First-principles data

harmonic transition-state theory on rev-vdW-DF2 run on HCHO* dissociation to CH2* + O* at the (10-15) surface of ruthenium (remark: this method missed its lab check on barriers) finished: log₁₀ of the forward rate constant k_f (s⁻¹) at 200 °C = 5.3, log₁₀ of the forward rate constant k_f (s⁻¹) at 300 °C = 6.6, log₁₀ of the forward rate constant k_f (s⁻¹) at 400 °C = 7.5, log10(k_rev/s⁻¹) at 300 °C, per site at unit coverages = -2.1, log10 of the reactive sticking coefficient at 300 °C = 0.0